Simulation summary

Within HSE06, Sr3GeO (Pnma) (wavelength: 589) is found to have an index of refraction at λ = 589 nm (HSE06) of 3.47 and a HSE06 birefringence at 589 nm of 0.067.